Calculated properties

Within r2SCAN, the (100) surface of Sc2ZrO (Cmmm) (ending in Sc2ZrO over Sc2ZrO) is found to have a vacuum work function of 3.5 eV. Within r2SCAN, the (100) surface of VRhAs (Pnma) (ending in V over Rh) is found to have a change in distance of the outermost V atoms from the slab midplane on relaxation of -0.44 Å.